According to r2SCAN, Ca₆ZrO₈ (calcium zirconium oxide) (Fm3̄m) has a magnetic moment of 0.00 μB/atom.
At the G0W0 with the Wannier-Mott model (from r2SCAN) level, ZnBe3Se4 (I-42m) (remark: with the binding by the Wannier-Mott model) shows a calculated optical gap by G0W0 and the Bethe-Salpeter equation of 4.09 eV and an energy of the lowest direct exciton by G0W0 and the Bethe-Salpeter equation of 4.09 eV.
At the rev-vdW-DF2 level, Rb4Na2PdGe2S8 (P-1) shows a formation energy of -0.97 eV/atom.
At the r2SCANh level, Cu3V4WO16 (P-1) (remark: the magnetic order is undecided) shows a largest atomic moment of 0.74 μB, a magnetisation of 0.05 T and a lead of parallel spins over the best other order of -3 meV per magnetic atom.
At the r2SCAN level, Mg₄ThS₆ (magnesium thorium sulfide) (Cmcm) shows a density of 4.05 g/cm³, an energy above competing phases of 33 meV/atom and a cohesive energy of 4.58 eV/atom.
At the r2SCAN level, Li₂LuYFe₂H₁₂ (P4̄m2) shows a shear modulus of 56 GPa and a Young's modulus of 137 GPa.
According to HSE06, Sc₂IrO₆ (scandium iridium oxide) (P4₂/mnm) has a calculated band gap of 1.52 eV.
According to r2SCAN, TiW₄Si₃ (titanium tungsten silicide) (I4/mcm) has a bulk modulus of 254 GPa.
According to r2SCAN, AgBe₃AlO₅ (silver beryllium aluminum oxide) (R3̄m) has a density of 4.75 g/cm³, an energy above competing phases of 23 meV/atom and a cohesive energy of 5.84 eV/atom.
According to HSE06, wolframite-type scandium orthoniobate has a magnetic moment of 0.00 μB/atom.
According to HSE06, CaDyTiNbO₄N₂ (Pc) (remark: 4f levels left out) has a calculated least direct gap of 2.96 eV.
According to r2SCAN+rVV10, Cs₃Rb₆Tl₃Re₁₂Te₂₉Se (R3) has a magnetic moment of 0.00 μB/atom.